Q: What does DFT (r2SCAN) give for a neutral As vacancy defect (site 1 of 2) in As4 S3 Si1 Y8 [R-3m] (32-atom supercell)?
A: The DOS within ~0.4 eV of EF is 0.286 states/eV per atom.

Task: estimate the DFT (LDA) result for a substitutional Na impurity at the Ni site (14-fold site) in Ni4 Ti3 [R-3] (1 out of 16).
Answer: DOS within ~0.4 eV of EF 1.033 states/eV per atom